First-principles data

At the r2SCAN level, SrDy2S4 [Pnma] shows an rms atomic displacement of strontium per Cartesian direction at 0 K of 0.045 Å, an rms atomic displacement of dysprosium per Cartesian direction at 0 K of 0.035 Å and an rms atomic displacement of sulfur per Cartesian direction at 0 K of 0.052 Å.
According to HSE06 + SOC, p-type carriers in RhF₃ (rhodium fluoride) [R3̄c] has a (PF/τ)_max (300 K) of 16 ×10¹⁰ W/(m K² s), a (PF/τ)_max (600 K) of 22 ×10¹⁰ W/(m K² s) and a (PF/τ)_max (900 K) of 23 ×10¹⁰ W/(m K² s).
At the HSE06 + SOC level, electrons in the conduction band of AgIn₅Te₈ (silver indium telluride) [P4̄2m] shows a maximum PF/τ at 300 K with a Seebeck coefficient of at least 100 μV/K in magnitude of 2.5 ×10¹⁰ W/(m K² s), a maximum PF/τ at 600 K with a Seebeck coefficient of at least 100 μV/K in magnitude of 15 ×10¹⁰ W/(m K² s) and a maximum PF/τ at 900 K with a Seebeck coefficient of at least 100 μV/K in magnitude of 41 ×10¹⁰ W/(m K² s).
According to r2SCAN, LaY₂TaO₇ (lanthanum yttrium tantalum oxide) [Cmcm] (remark: without LO-TO splitting) has a highest Γ-point phonon frequency of 854 cm-1.